Computed values

RuPd3P5 in Pc by r2SCAN+rVV10 -> density ρ 6.81 g/cm^3, energy relative to competing phases 71 meV per atom, DOS at the Fermi level 0.23 per eV per atom
KCdAs in Pnma by r2SCAN meta-GGA -> density ρ 4.85 g/cm^3, energy relative to competing phases 20 meV per atom, cohesive energy 2.14 eV/atom
MgTaO3 in Pbcn, non-spin-polarized by r2SCAN meta-GGA -> density ρ 7.65 g/cm^3, cohesive energy 6.56 eV/atom
TmCrGe in P4/nmm by r2SCAN meta-GGA -> density ρ 8.34 g/cm^3, energy relative to competing phases -12 meV per atom, DOS at the Fermi level 0.25 per eV per atom
Sr3YScAs4 in Pnma by r2SCAN meta-GGA -> density ρ 4.35 g/cm^3, energy relative to competing phases 54 meV per atom, cohesive energy 4.25 eV/atom
Y2Mn3Ni in P63/mmc by r2SCAN meta-GGA -> density ρ 6.03 g/cm^3, energy relative to competing phases 63 meV per atom, cohesive energy 3.89 eV/atom, DOS at the Fermi level 0.90 per eV per atom
BaCdO2 in Fdd2 by r2SCAN meta-GGA -> density ρ 6.64 g/cm^3, cohesive energy 4.18 eV/atom
Sr3ScInSb4 in C2 by r2SCAN meta-GGA -> density ρ 4.76 g/cm^3, energy relative to competing phases 55 meV per atom, cohesive energy 3.47 eV/atom
GeMo2O6 in Pnnm by r2SCAN+U -> density ρ 6.18 g/cm^3
ordered CuSn1.5Si0.5N2 in Cm by r2SCAN+rVV10 -> density ρ 5.19 g/cm^3, energy relative to competing phases 125 meV per atom, cohesive energy 4.47 eV/atom, DOS at the Fermi level 0.20 per eV per atom
Cu2TiO3(SeO3) in P-1 by r2SCAN+rVV10 -> density ρ 4.85 g/cm^3, energy relative to competing phases 30 meV per atom, cohesive energy 4.86 eV/atom
Mn2Sn2O5 in P-1 by r2SCAN+U+rVV10 -> density ρ 5.71 g/cm^3, energy relative to competing phases 34 meV per atom
ScMo2Co3Ge3 in Imm2 by r2SCAN+rVV10 -> density ρ 7.86 g/cm^3, energy relative to competing phases -18 meV per atom, cohesive energy 5.18 eV/atom
ordered Mg0.5Hg0.5Se in I-42d by r2SCAN+rVV10 -> density ρ 5.79 g/cm^3, energy relative to competing phases 36 meV per atom, cohesive energy 2.82 eV/atom
AuGeSe3 in Pm by r2SCAN+rVV10 -> density ρ 6.38 g/cm^3, energy relative to competing phases 43 meV per atom, cohesive energy 3.37 eV/atom
AgMoO(PO4) in C2/c by r2SCAN+U -> density ρ 5.31 g/cm^3, energy relative to competing phases 36 meV per atom
Ti2RhCu2Ge2Si2 in P4/nmm by r2SCAN meta-GGA -> density ρ 6.83 g/cm^3, energy relative to competing phases 79 meV per atom, cohesive energy 4.87 eV/atom, DOS at the Fermi level 0.43 per eV per atom
AgInO(AsO4) in P21/c by r2SCAN+rVV10 -> density ρ 5.29 g/cm^3, energy relative to competing phases 123 meV per atom, cohesive energy 4.07 eV/atom
ordered W0.5Mo0.5CrC2 in R-3m, non-spin-polarized by r2SCAN meta-GGA -> density ρ 9.55 g/cm^3, cohesive energy 6.20 eV/atom, DOS at the Fermi level 0.64 per eV per atom
beta-manganese(IV) oxide in P4_2/mnm by r2SCAN meta-GGA -> density ρ 5.25 g/cm^3, energy relative to competing phases -98 meV per atom, cohesive energy 4.98 eV/atom [lab value: density 5.03 g/cm³ (β), cohesive energy 4.4716 eV per atom (tetragonal, 0 K)]
Na2CoAlO4 in R-3m by r2SCAN meta-GGA -> density ρ 4.36 g/cm^3, energy relative to competing phases 15 meV per atom, cohesive energy 4.91 eV/atom
ZnVO2 in R-3m by r2SCAN meta-GGA -> density ρ 6.27 g/cm^3, energy relative to competing phases 246 meV per atom, cohesive energy 4.81 eV/atom
Rh3F4 in P-1 by r2SCAN meta-GGA -> density ρ 7.44 g/cm^3, energy relative to competing phases 95 meV per atom, cohesive energy 4.12 eV/atom, DOS at the Fermi level 0.35 per eV per atom
GdSc3O6 in P212121 by r2SCAN meta-GGA -> density ρ 5.25 g/cm^3, energy relative to competing phases 33 meV per atom, cohesive energy 7.11 eV/atom
B7Se3 in C2/m by r2SCAN+rVV10 -> density ρ 3.68 g/cm^3, energy relative to competing phases 156 meV per atom, cohesive energy 5.27 eV/atom
Fe2RuAl3 in P4/mmm, no spin by r2SCAN meta-GGA -> density ρ 6.71 g/cm^3, cohesive energy 4.67 eV/atom, DOS at the Fermi level 1.176 per eV per atom
V6MnSn in Pm-3 by r2SCAN meta-GGA -> density ρ 7.06 g/cm^3, energy relative to competing phases 74 meV per atom, cohesive energy 4.37 eV/atom, DOS at the Fermi level 0.83 per eV per atom
MnScThO5 in P-1 by r2SCAN+U -> density ρ 6.88 g/cm^3, energy relative to competing phases 87 meV per atom
Ba3MgTe4 in Pnma by r2SCAN meta-GGA -> density ρ 4.93 g/cm^3, energy relative to competing phases 71 meV per atom, cohesive energy 3.90 eV/atom
RhTl3H6 in R-3m, non-spin-polarized by r2SCAN meta-GGA -> density ρ 8.30 g/cm^3, cohesive energy 2.49 eV/atom
Mn(O2)(SO4)·4H2O in C2/c by r2SCAN+U+rVV10 -> density ρ 2.32 g/cm^3
Bi2IrO7 in P-1 by r2SCAN+rVV10 -> density ρ 9.05 g/cm^3, energy relative to competing phases 52 meV per atom, cohesive energy 4.23 eV/atom, DOS at the Fermi level 0.16 per eV per atom